Ga2BP3 (space group I-4m2) was studied in LDA, where its harmonic average of the effective mass of holes over crystal directions equals 0.232 m_e. ZnInPS (space group R3m, no. 160) was studied in TASK, where its harmonic average of the effective mass of holes over crystal directions equals 0.292 m_e.